Computed values

We ran r2SCAN meta-GGA on MgCoCuSn (F4̄3m, cubic) and found that its shear modulus is 48 GPa and its Young's modulus is 121 GPa.